Calculated properties

double perovskite Ba2CoWO6 | HSE06, corrected for spin-orbit coupling | formation energy per atom: -2.5 eV atom⁻¹
ICl (P21/c) | B3LYP (remark: it relaxed far from the starting structure) | formation energy per atom: -0.1 eV atom⁻¹ [expt.: formation enthalpy = -35 kJ/mol (monoclinic)]
cubic Na2S | AM05 | second-order elastic constant C33: 53.4 GPa | second-order elastic constant C44: 17.1 GPa | second-order elastic constant C66: 17.1 GPa [expt.: C44 = 21.3 GPa (antifluorite)]
RbCuZrSe3 (Cmcm) | BLYP | average volume per atom: 28 Å3/atom